Compound, System, Functional, Remark, Lower-bound estimate of the decadic logarithm of the uptake-rate ratio of TiN(100) to SiO₂ at 150 °C, Lower-bound estimate of the decadic logarithm of the uptake-rate ratio of TiN(100) to SiO₂ at 250 °C, Lower-bound estimate of the decadic logarithm of the uptake-rate ratio of TiN(100) to SiO₂ at 350 °C, Upper end of the estimated range of log10 of the TiN(100)-to-SiO₂ uptake rate ratio at 150 °C, Upper end of the estimated range of log10 of the TiN(100)-to-SiO₂ uptake rate ratio at 250 °C, Upper end of the estimated range of log10 of the TiN(100)-to-SiO₂ uptake rate ratio at 350 °C
bare TiN(100) versus amorphous SiO2 with 4.1 OH per nm², "initial uptake of Mo(C6H6)2 after the inhibitor aniline (100 Pa; a full layer wherever it stays), precursor at 10 Pa", transition-state theory on optB88-vdW//r2SCAN+rVV10 (no better than guessing on published processes), "r2SCAN+rVV10 missed its lab check on sticking probabilities; first steps on ideal surfaces, not a film's selectivity; one patch of a glass that a learned potential made; the limits are for a further step that takes 1 s or no time; the slab has a lower form; this approach missed its lab check on selectivity; uptake on SiO2 may be too low; uptake on TiN(100) is rough", -45.5, -37.1, -31.1, -42.1, -31.4, -24.1